Formula, Symmetry, Theory, Remark, Result
CaPdSi2, Cmcm, r2SCAN meta-GGA, -, "bandwidth of hyperbolic dispersion 0.00 eV; mean ε2 over 800–2500 nm (interband only, no Drude term) 21"
Fe2IrPt9, P4/mmm, r2SCAN meta-GGA, -, "volume dependence of the magnetic moment, ∂ln m/∂ln V 0.44; bulk modulus under hydrostatic loading 262 GPa"
MnSbTe, P3m1, r2SCAN+rVV10, -, ρλ product along the least favorable axis 35.1 ×10⁻¹⁶ Ω m²
V6Au2CN, P4/mmm, r2SCAN meta-GGA, -, electron occupation of the 3d subshell per vanadium atom 3.8; occupied V 3d band centre relative to E_F -2.15 eV; electron occupation of the 5d subshell per gold atom 9.5; occupied Au 5d band centre relative to E_F -5.41 eV; electron occupation of the 2p subshell per carbon atom 3.4; occupied C 2p band centre relative to E_F -4.41 eV
RuPt2Al3, P4/mmm, r2SCAN meta-GGA, -, "Drude plasma frequency 5.84 eV; r.m.s. Fermi speed 9.12 ×10⁵ m/s; ρ_0 × λ 13.5 ×10⁻¹⁶ Ω m²; ω_p,min 3.94 eV; plasma frequency along the direction where it is highest 6.58 eV; ρλ along the most favorable axis 10.5 ×10⁻¹⁶ Ω m²"
UCu2As2, P-3m1, r2SCAN meta-GGA, -, formation energy from the elements -0.56 eV/atom
VMnRu, I4mm, r2SCAN meta-GGA, -, electron occupation of the 3d subshell per vanadium atom 3.9; occupied V 3d band centre relative to E_F -2.19 eV; electron occupation of the 3d subshell per manganese atom 5.6; occupied Mn 3d band centre relative to E_F -2.77 eV; electron occupation of the 4d subshell per ruthenium atom 7.4; occupied Ru 4d band centre relative to E_F -2.94 eV
YGeSb, Cmcm, r2SCAN meta-GGA, -, d_NN(Ge–Ge) 2.59 angstrom; d_NN(Sb–Sb) 2.97 angstrom; d_NN(Y–Ge) 3.08 angstrom
Cu2Cr3NbS8, Pmna, r2SCAN meta-GGA, -, V/N 17.5 Å³ per atom
Cu3Zn2, Fdd2, r2SCAN meta-GGA, -, interband imaginary permittivity ε″ at 0.5 eV 27; interband imaginary permittivity ε″ at 0.75 eV 30; interband imaginary permittivity ε″ at 1 eV 30; interband imaginary permittivity ε″ at 1.25 eV 31; interband imaginary permittivity ε″ at 1.5 eV 30; interband imaginary permittivity ε″ at 2 eV 14
La2Fe12Si7, P-6, r2SCAN meta-GGA, -, V/N 14.1 Å³ per atom
CaY4Se5, R-3m, r2SCAN meta-GGA, -, partial DOS of Ca 3d states at E_F per eV and Ca atom 0.19; partial DOS of Y 4d states at E_F per eV and Y atom 0.73; partial DOS of Se 4p states at E_F per eV and Se atom 0.058
Cs2RuO2F4, C2/m, r2SCAN meta-GGA, -, electron occupation of the 2p subshell per fluorine atom 5.6; occupied F 2p band centre relative to the VBM -3.25 eV
US2I2, C2/m, r2SCAN+rVV10, -, average Bader charge of U 2.00 e; average Bader charge of S -0.47 e; average Bader charge of I -0.52 e
Nb2VMo3, P4/mmm, r2SCAN meta-GGA, -, interband imaginary permittivity ε″ at 3 eV 20; interband imaginary permittivity ε″ at 5 eV 18
PtAu2Sb6, P-31m, r2SCAN+rVV10, -, interband imaginary permittivity ε″ at 3 eV 14; interband imaginary permittivity ε″ at 5 eV 5.6
Ca6RhPt, Amm2, r2SCAN+rVV10, -, G-modulus 16.6 GPa; Young's modulus E 42.0 GPa; lateral contraction ratio ν 0.27; D_calc 3.74 g/cc; bulk modulus under hydrostatic loading 28.0 GPa; universal elastic anisotropy index 0.76
Pb2NbO2(SeO3)2Cl, P21, r2SCAN meta-GGA, -, effective mass of holes in the b direction 2.4 m_e; effective mass of holes at an angle of 13° to [10−1] 7.4 m_e; effective hole mass m_h parallel to [101] 13 m_e
CsNiCuH6, P312, r2SCAN meta-GGA, -, effective mass of electrons in the (001) plane 0.39 m_e; effective electron mass in the c direction 1.9 m_e
TaRu3P2, Pmc21, r2SCAN meta-GGA, -, d_NN(Ru–P) 2.24 angstrom; d_NN(Ta–P) 2.53 angstrom
TiNbMoAl, F-43m, r2SCAN meta-GGA, -, CIELAB lightness 78; a* 0.00; b* (CIELAB color) -2; C*_ab 2
MnRhCuSn, F-43m, r2SCAN meta-GGA, -, "volume dependence of the magnetic moment, ∂ln m/∂ln V 0.39; bulk modulus under hydrostatic loading 146 GPa"
Ag2ZnAlSe4, I-4, r2SCAN+rVV10, -, unscreened free-carrier plasma energy ħω_p 2.03 eV; smallest principal value of unscreened ħω_p 1.93 eV; lowest plasmon energy ħω_pl 15.38 eV; solar absorptivity of the opaque material 77 %; light transmittance τ_v of a 10 nm layer 88 %; bandwidth of hyperbolic dispersion 0.00 eV
PtGeTe, Pbca, r2SCAN meta-GGA, -, electron occupation of the 5d subshell per platinum atom 8.8; occupied Pt 5d band centre relative to the VBM -4.00 eV; electron occupation of the 4s subshell per germanium atom 1.5; occupied Ge 4s band centre relative to the VBM -8.61 eV; electron occupation of the 4p subshell per germanium atom 2.6; occupied Ge 4p band centre relative to the VBM -3.63 eV
ZrIrCu, Cmcm, r2SCAN meta-GGA, -, unscreened free-carrier plasma energy ħω_p 4.18 eV; smallest principal value of unscreened ħω_p 3.86 eV; lowest plasmon energy ħω_pl 14.52 eV; solar absorptivity of the opaque material 41 %; light transmittance τ_v of a 10 nm layer 24 %; bandwidth of hyperbolic dispersion 0.00 eV
Ca8AuSb5, I-4, r2SCAN shifted to the HSE06 gap + SOC, -, long-wavelength refractive index 3.42; electronic contribution to the dielectric constant 11.7; 589 nm refractive index 3.79; birefringence in the long-wavelength limit 0.121; Δn(589 nm) 0.238; direct absorption onset at α = 1 μm⁻¹ 1.08 eV
TiPd3Al, Cmcm, r2SCAN meta-GGA, -, DOS at the Fermi level 0.54 per eV per atom
Pt2AgIn2, P4/mbm, r2SCAN meta-GGA, -, DOS at the Fermi level 0.30 per eV per atom
Tl2Zr(AsO4)2, P-3, r2SCAN shifted to the HSE06 gap, -, ordinary refractive index at 589 nm 1.90; refractive index n in the crystallographic c direction at λ = 589 nm 1.91
K2CdZr(C2O4)4·8H2O, I-4, r2SCAN+rVV10, -, electron density-of-states effective mass 12 m_e; conduction-band effective DOS at room temperature 1e+21 cm⁻³; energy of the next conduction band above the lowest one 0.37 eV; valence-band hole effective mass 4.8 m_e; density-of-states mass m_d* for holes 6.5 m_e; effective DOS N_v (T = 300 K) 4.2e+20 cm⁻³
Hf2RuCu, P4/mmm, r2SCAN meta-GGA, "metallic, and in good metals electrons carry most of the heat", "κ_e at room temperature (Wiedemann–Franz, PBEsol) 22 W m⁻¹ K⁻¹; B/G 2.42; speed of longitudinal sound waves 4.49 km s⁻¹; transverse speed of sound 2.32 km s⁻¹; Debye-averaged speed of sound 2.60 km s⁻¹; Debye temperature θ_D 302 K; minimum phonon thermal conductivity 0.77 W m⁻¹ K⁻¹"
Sr3Ce2ThN6, C2/m, r2SCAN meta-GGA, -, hole eff. mass (15° from a) 1.0 m_e; effective mass of holes in the b direction 1.2 m_e; m_h at 15° to the (001) plane normal 1.6 m_e